[r²SCAN+rVV10 + harmonic transition-state theory on rescaled r²SCAN geometries and vibrations] NbAl3 [I4/mmm], Cl migration by the interstitial mechanism, in the fastest direction, within the (001) plane (remark: not checked against measurements; most of the impurity would be trapped at vacancies, so a measured diffusivity would be lower): common logarithm of the diffusion constant in m² s⁻¹ at 100 °C = -16.1, common logarithm of the diffusion constant in m² s⁻¹ at 400 °C = -12.0, common logarithm of the diffusion constant in m² s⁻¹ at 800 °C = -10.1, apparent activation energy of the diffusion coefficient at 400 °C = 0.69 eV, log₁₀ of the diffusivity prefactor in m²/s at 400 °C = -6.9
[PBEsol] hydroxylated α-Al2O3(0001) slab bearing 15.3 bridging OH per square nanometer of surface, band of the Al-O stretch of OH bonded to two Al (one mode per cell) at the reacting site after the step O-H* + RuCp2 → O-Ru(C5H5)* + CpH, 1.4 nm² cell (remark: not checked against measurements; the product may have lower forms; less sure, as it couples to atoms that were held; rough, from few k-points): IR intensity per cell summed over both in-plane directions = 150 km/mol
[PBEsol] sphalerite-type AlN with In and Y occupying 16.7% and 16.7% of the cation sublattice, respectively, stress-free, one quasi-random Al32In8Y8N48 cell (remark: not checked against measurements): energy relative to the wurtzite phase = 44.5 meV per formula unit
[r²SCAN+rVV10 on rescaled r²SCAN geometries] VSi2 [P6222], He trapped at a vacancy of V, He next to 10 Si and 4 V, including the vacancy's formation, He taken from He gas, removed V referred to the pure element (remark: not checked against measurements): dissolution energy neglecting zero-point vibrations = 4.80 eV, E_sol incl. r2SCAN ZPE = 4.91 eV